Calculated properties

At the PET-OMat-S (machine-learned potential) level, MnN (manganese mononitride) in #139 (+2% biaxial strain in (100), no Poisson relaxation) shows an energy relative to the unstrained cell of 5.308 meV/atom and a mean in-plane stress, positive in tension of 4.017 GPa.

According to PET-OMat-S (machine-learned potential), Mo₃PtB₄ in #47 (ε = +1.5% along [100], all other strain components zero) has an energy relative to the unstrained cell of 3.050 meV/atom and a uniaxial stress, positive in tension of 6.150 GPa.

According to SevenNet-0 (machine-learned potential), Co10NiPtAl4 in Imm2 (-3% uniaxial strain along [100]) has an energy relative to the unstrained cell of 6.907 meV/atom and a uniaxial stress, positive in tension of -6.648 GPa.

According to DFT-r2SCAN, plattnerite (plumbic oxide) (+4.5% shear deformation between [001] and [110]) has an energy relative to the unstrained cell of 4.280 meV/atom and a shear stress of 2.152 GPa.

At the MACE-MPA-0 (machine-learned potential) level, Rh₃Ni₇ in #12 (biaxial ε_∥ = -2%, (100) plane) shows an energy relative to the unstrained cell of 12.15 meV/atom and a mean in-plane stress, positive in tension of -8.218 GPa.

At the CHGNet 0.3.0 (machine-learned potential) level, MgMoF₆ in #163 (biaxial ε_∥ = -1.6%, (0001) plane) shows an energy relative to the unstrained cell of 1.053 meV/atom and a mean in-plane stress, positive in tension of -0.695 GPa.

According to OFR2, Al8N4AsP3 in Cm (+1.5% uniaxial strain along [010]) has an energy relative to the unstrained cell of 2.156 meV/atom and a uniaxial stress, positive in tension of 2.833 GPa.

According to PET-MAD-S 1.6 (machine-learned potential), Mg₃Y₃RhCuZn in #190 (+3.38% shear deformation between [1-100] and [11-20]) has an energy relative to the unstrained cell of 2.072 meV/atom and a shear stress of 0.898 GPa.

According to DFT-r2SCAN, LaAsO4 in I41/amd (-2% biaxial strain in the (001) plane) (remark: doubtful: two programs disagree under PBEsol) has an energy relative to the unstrained cell of 8.062 meV/atom.

According to DFT-PBEsol, WO3 in Pbcn (-3% biaxial strain in the (001) plane) has an energy relative to the unstrained cell of 5.874 meV/atom and a mean in-plane stress, positive in tension of -2.005 GPa.

According to rVV10, C₁₄H₁₄N₄O₆ in #2 (+1.2% [010] uniaxial strain) has an energy relative to the unstrained cell of 0.076 meV/atom and a uniaxial stress, positive in tension of 0.225 GPa.

According to MACE-MPA-0 (machine-learned potential), Gd₂C (digadolinium carbide) in #166 (ε = -3% along [0001], all other strain components zero) has an energy relative to the unstrained cell of 4.202 meV/atom and a uniaxial stress, positive in tension of -2.086 GPa.

At the PET-OMat-S (machine-learned potential) level, AgBC₄PN₃ in #160 (-1.2% [11-20] uniaxial strain) shows an energy relative to the unstrained cell of -0.519 meV/atom and a uniaxial stress, positive in tension of -0.032 GPa.

At the DFT-r2SCAN level, HgAl₂Po₄ in #82 (+3% biaxial strain in (001), no Poisson relaxation) shows an energy relative to the unstrained cell of 10.57 meV/atom and a mean in-plane stress, positive in tension of 1.508 GPa.

According to PET-OMat-S (machine-learned potential), Cd₃Be₂Se₄Te in #160 (+3% [0001] uniaxial strain) has an energy relative to the unstrained cell of 5.805 meV/atom and a uniaxial stress, positive in tension of 2.400 GPa.

According to PET-OMat-S (machine-learned potential), HgCr₂O₄ (mercury chromite) in #141 (biaxial ε_∥ = -1%, (100) plane) (remark: doubtful) has an energy relative to the unstrained cell of 1.738 meV/atom and a mean in-plane stress, positive in tension of -2.106 GPa.

According to MACE-MPA-0 (machine-learned potential), ordered Ba₀.₂₅Sr₀.₇₅PtTe in #12 (-0.5% [010] uniaxial strain) has an energy relative to the unstrained cell of 0.102 meV/atom and a uniaxial stress, positive in tension of -0.242 GPa.

At the PET-OMAD-S (machine-learned potential) level, Cu2ZnGeTe4 in I-4 (+1.5% uniaxial strain along [001]) shows an energy relative to the unstrained cell of 0.732 meV/atom and a uniaxial stress, positive in tension of 0.592 GPa.

At the DFT-r2SCAN level, PtS (platinous sulfide) in #84 (biaxial ε_∥ = +2%, (100) plane) shows an energy relative to the unstrained cell of 9.553 meV/atom and a mean in-plane stress, positive in tension of 4.401 GPa.

According to r2SCAN+D3(BJ), C₄H₁₆Cl₆N₂Pt in #71 (-2.4% [100] uniaxial strain) has an energy relative to the unstrained cell of 0.514 meV/atom and a uniaxial stress, positive in tension of -0.547 GPa.

At the PET-MAD-S 1.6 (machine-learned potential) level, Ti8AgPdZn2 in I4/mmm (+1% uniaxial strain along [001]) (remark: doubtful: it relaxed to a cell whose proportions differ from the given one's by over 8%) shows an energy relative to the unstrained cell of 0.271 meV/atom and a uniaxial stress, positive in tension of 0.410 GPa.

According to DFT-r2SCAN, ordered LuSe₀.₈S₀.₂ in #139 (biaxial ε_∥ = -3%, (001) plane) (remark: doubtful) has an energy relative to the unstrained cell of 26.85 meV/atom.

At the DFT-r2SCAN level, Pt₆AgAu in #123 (biaxial ε_∥ = -1.5%, (001) plane) (remark: doubtful) shows an energy relative to the unstrained cell of 5.184 meV/atom.

According to rev-vdW-DF2, GeSb2Te4 in R3m (+1.2% uniaxial strain along [11-20]) has an energy relative to the unstrained cell of 0.733 meV/atom and a uniaxial stress, positive in tension of 0.626 GPa.

According to SevenNet-l3i5 (machine-learned potential), ordered EuS₀.₅Te₀.₅ in #123 (+3% [100] uniaxial strain) has an energy relative to the unstrained cell of 4.186 meV/atom and a uniaxial stress, positive in tension of 1.449 GPa.

At the PET-OMAD-S (machine-learned potential) level, L12 Pt3Sn in Pm-3m (+2% uniaxial strain along [111], other dimensions held) shows an energy relative to the unstrained cell of 5.735 meV/atom and a uniaxial stress, positive in tension of 5.503 GPa.

According to r2SCAN+D3(BJ), alpha-CF4 in C2/c (+1.5% biaxial strain in the (001) plane, other dimensions held) has an energy relative to the unstrained cell of 0.279 meV/atom and a mean in-plane stress, positive in tension of 0.223 GPa.

According to DFT-PBEsol, Na₂CaHfTe₄ in #10 (biaxial ε_∥ = +2%, (010) plane) has an energy relative to the unstrained cell of 4.428 meV/atom and a mean in-plane stress, positive in tension of 1.157 GPa.

According to DFT-PBEsol, Mg3SnSe2Te2 in R3m (-2.4% biaxial strain in the (11-20) plane) has an energy relative to the unstrained cell of 9.455 meV/atom and a mean in-plane stress, positive in tension of -2.639 GPa.

According to MACE-MPA-0 (machine-learned potential), Ba3Ta2CrO9 in P-3m1 (-2% uniaxial strain along [0001]) has an energy relative to the unstrained cell of 3.321 meV/atom and a uniaxial stress, positive in tension of -3.930 GPa.

According to r2SCAN+D3(BJ), Au₂ClF₃ in #5 (+1.8% shear deformation between [001] and [010]) has an energy relative to the unstrained cell of -0.482 meV/atom and a shear stress of -0.154 GPa.

At the DFT-r2SCAN level, YbNi₂As₂ in #139 (+2% biaxial strain in (100), no Poisson relaxation) shows an energy relative to the unstrained cell of 9.630 meV/atom and a mean in-plane stress, positive in tension of 4.575 GPa.